Calculations on Cu5AuSn2 intermetallic (space group Amm2, #38) (-2.25% biaxial strain in the (001) plane) with SevenNet-l3i5 (machine-learned potential) yield a mean atomic volume of 15 Å3/atom. Calculations on Fe4Pt4Ni intermetallic (space group I4/mmm, #139) (at 8 GPa) with GGA-PBEsol yield a volume change of -3.232 %. With vdW-DF2, we obtain for Sc4IrCu3 intermetallic (space group P4/mmm, #123) a DOS within ~0.2 eV of E_F of 0.873 states/eV per atom. Calculations on TiTaCo4Ag2 intermetallic (space group P-4m2, #115) with GGA-PBEsol yield a DOS within ~0.2 eV of E_F of 0.615 states/eV per atom, a spin polarization around the Fermi energy of -60.93 % and a largest single-site spin moment (m_max) of 0.325 μB.